Calculated properties

MnNaSi₂O₆ pyroxene, neutral Na vacancy defect (Vac_Na), 40-atom cell
functional: r²SCANh
calculated maximum gap around the Fermi energy: 1.616 eV
calculated HOMO-LUMO gap: 1.616 eV
net magnetic moment of the simulation cell (spin only): 15 μB
maximum site-projected spin moment: 3.491 μB

tetragonal InRu₃Ta₂ in P4/mmm, neutral In vacancy defect (Vac_In), 24-atom cell, from the pure elements
functional: DFT (r2SCAN)
defect formation energy: 1.16 eV

CdGa2Se2Te2 in C2, Sb substituting for Te, 1 in 10
functional: revM11
remark: doubtful: the result may have an error that comes from the set-up or the analysis
maximum site-projected spin moment: 0.526 μB

orthorhombic Pd₃PtMg₂ in Cmmm
functional: PET-OMAD-S (machine-learned potential)
V/N: 15.2 Å³/atom

(110)-oriented tetragonal FeTa₅ surface in P4/mmm, 4.5 Å film
functional: hybrid DFT (HSE06)
near-E_F spin polarization: -25.56 %
maximum site-projected spin moment: 2.511 μB

(110)-oriented triclinic BaAs₂Te₂Se₆ surface in P1̄, 8.6 Å film
functional: DFT (PBEsol)
electron affinity (EA): 4.00 eV

trigonal Bi₂SbSe₃ in P3̄m1, neutral Sb vacancy defect (Vac_Sb), 36-atom cell, from the pure elements
functional: DFT-LDA
remark: doubtful: it includes the strain energy of another functional's geometry
defect formation energy: 1.93 eV

hexagonal GaPdSc in P6̄m2
functional: r²SCAN-L
calculated band gap E_g: 0.00 eV

SrTiN2 in P4/nmm, (100) surface, 13.5 Å film
functional: vdW-DF3-opt2
ionization energy: 3.75 eV

(112̄0)-oriented rhombohedral Al₃Ag₃Co surface in R3m, 7.1 Å film
functional: DFT (PBEsol)
remark: doubtful: the cells may differ in a second way, such as a distortion that only some of them made, so their differences needn't come from the stated change
density of states within about 0.2 eV of the Fermi energy: 0.526 states/eV per atom
near-E_F spin polarization: -24.09 %

orthorhombic AuCs₄Br₃ in Cmmm
functional: vdW-DF2
calculated band gap E_g: 3.22 eV

Rh6In3B2Sn2 in P-62m, neutral In-on-Sn antisite, 26-atom cell
functional: DFT (PBEsol)
density of states within about 0.4 eV of the Fermi energy: 0.388 states/eV per atom